Calculated properties

La1 Pd1 Ru1 Si2 (100) in #119, 12.3 Å film | MGGAC | density of states within about 0.2 eV of the Fermi energy 0.421 states/eV per atom
Pd8 Te1 (110) in #139, 11.7 Å film | rVV10 (remark: doubtful: it includes the strain energy of another functional's geometry) | E_surf 1.77 J m-2
PtAg3Zn4 in P4/mmm | HSE06 | density of states within about 0.2 eV of the Fermi energy 0.255 states/eV per atom
hexagonal Sb2Te in #164 | r2SCAN+rVV10 (remark: doubtful) | density of states within about 0.4 eV of the Fermi energy 0.147 states/eV per atom
Ag8 Y3 (001) in #12, 10.9 Å film | HSE06 (remark: doubtful: it includes the strain energy of another functional's geometry) | E_surf 1.14 J m-2
Ag6 Ca1 Ga4 in #187, Pt_Ag center (10-fold site), 1 in 18 | PET-OMAD-S (machine-learned potential) | substitution energy -1.12 eV
Br2 Cl4 K2 Mo1 in #12 | PET-OMat-S (machine-learned potential) | enthalpy of formation -1.47 eV atom⁻¹
Ca1 La4 Te5 in #87, neutral Te_i center, 30-atom cell, from the pure elements | SOGGA (remark: doubtful: it includes the strain energy of another functional's geometry) | E_f 1.02 eV
Cd2 Mg3 Se8 Zn3 in #6, P_Se center (site 7 of 8), 1 in 16 | LDA (remark: doubtful: the moment doesn't fit the electron count, so bands are partly filled on this k-mesh) | net magnetic moment of the simulation cell (spin only) 0.605 Bohr magnetons | largest local spin magnetic moment μ_spin 0.321 Bohr magnetons
Ca1 Sb1 (11-20) in #160, 4.8 Å film | HSE06 (remark: doubtful: it includes the strain energy of another functional's geometry) | E_surf 0.63 J m-2
copper antimony disulfide (110) in #15, 9.8 Å film | SOGGA (remark: doubtful: it includes the strain energy of another functional's geometry) | E_surf 0.04 J m-2
K2 Na2 O4 Th1 in #12 | r2SCAN+D3(BJ)-ATM | enthalpy of formation -2.35 eV atom⁻¹